Calculated properties

| Formula | Space group | Case | Functional | Remark | Result |
|---|---|---|---|---|---|
| BaF2 | Fm-3m | (100) surface, fluorite-type structure, 15.5 Å slab, relaxed in the 1×1 cell, a cut that shares one atomic plane's atoms between the two sides, with F outermost on both sides, for the outermost F atom | r2SCAN | - | out-of-plane displacement Δz from the bulk site (positive outward) -0.55 Å; in-plane shift Δr∥ from the bulk lattice site 0.96 Å; Bader effective charge Q -0.86 e; minimum F-Ba distance 2.551 Å |
| TiAl | P4/mmm | (110) surface, L10 structure, 16.9 Å slab, relaxed in the 1×1 cell, cut between atomic planes 1.41 Å apart, with Al outermost on one side and Ti on the other, on the side cut with Ti outermost, for the outermost Ti atom | r2SCAN | r2SCAN probably overstates the clean faces' magnetism | out-of-plane displacement Δz from the bulk site (positive outward) -0.12 Å; in-plane shift Δr∥ from the bulk lattice site 0.00 Å; Bader effective charge Q 0.49 e; closest Ti–Ti separation 2.688 Å; local magnetic moment 1.12 μ_B |